Formula	Symmetry	Functional	Debye temperature from elastic constants [K]
Li5InF8	I-4m2	DFT-PBEsol	472.3
Rb1 Se1 Tl1	R3m	DFT (LDA)	124.0
Mo1 Ni1	P4/mmm	DFT-HSE06	469.0
In1 Pt4 Sn7	P-43m	DFT-r2SCAN	212.0
Al1 Cu2 La1	R-3m	DFT-HSE06	272.2
Bi1 Se4 Tl2 Y1	P2/m	DFT-PBEsol	193.1
Ba1 N2 Sr1 Zn1	I4mm	DFT-PBEsol	287.1
BeCdGe2As4	I-4	DFT-r2SCAN	330.5
Au3 V1	Pm-3m	DFT-PBEsol	161.5
Al2 As3 Ga1	C222	GFN1-xTB (tight binding)	304.4
K2LuTlI6	R3	DFT-PBEsol	86.49
C4 Mo1 Ta2 V1	Pmm2	DFT-PBEsol	572.4
O8 P2 Sr1 Zr1	P-3m1	DFT (LDA)	486.2
Ag2 Ga1 Sn1 Sr1	Imm2	DFT-r2SCAN	210.4
I4 In1 K1 Rb2	P2/m	PET-OMat-S (machine-learned potential)	106.5
Zr2NiSi	P21/m	DFT-PBEsol	397.7
Ta4WMoAg2	Amm2	DFT-PBEsol	257.9
Ru1 Ta5	C2/m	DFT-HSE06	309.1
O6 Sn1 Sr1 Te1	P312	vdW-DF2	386.0
Fr1 O2 Y1	P6<sub>3</sub>/mmc	DFT-HSE06	293.0
Co4As4SeS3	R3	DFT-PBEsol	553.9
C1 Sb1 Zr2	R-3m	DFT-PBEsol	319.6
Mo5RuAgAl	Pmm2	DFT-PBEsol	438.8
Cd2 Hg1 Mg3 S6	P3m1	DFT-PBEsol	240.0